Task: estimate the r2SCAN result for rhombohedral Sn5P3F2 [R-3m, rhombohedral] (element: Sn).
Answer: average screening contribution to the Sn 3d5/2 shift 0.48 eV